We ran r2SCAN on intermetallic BaMg4Zn2 in #65 and found that its mean Ba Bader volume is 29.2 Å3, its mean Mg Bader volume is 17.4 Å3 and its mean Zn Bader volume is 38.3 Å3.